GGA-PBEsol gives the (110) surface plane of Ru-Rh-Pt compound Ru4RhPt3 (space group P4mm, #99) (slab thickness = 9.5 Å) a γ_surf of 2.93 J/m2.